A-La₂O₃, Cr replacing La, charge 0, spin 3/2, about Cs symmetry, nucleus: La with 7 O at 2.37 to 2.77 Å, 3.89 Å from the atom with the most spin, mean of 2 alike
functional: HSE06 hybrid DFT
remark: hardly checked against measurements for such a metal; the isotropic part lacks core polarization
smallest-magnitude principal value of the ¹³⁹La hyperfine tensor: -0.91 MHz
¹³⁹La A-tensor principal component (intermediate in magnitude): -1.30 MHz
lanthanum-139 principal hyperfine constant A_zz (largest in magnitude): -1.63 MHz